DFT results

AlTiTaN4 (space group Imma, orthorhombic) was studied in r²SCAN, where its volume equals 10.9 Å³/atom.
Within r²SCAN, CrSi2N4 (space group Fd-3m, cubic) is found to have a largest atomic moment of 1.62 μB, a magnetisation of 0.00 T and a lead of parallel spins over the best other order of -12 meV per magnetic atom.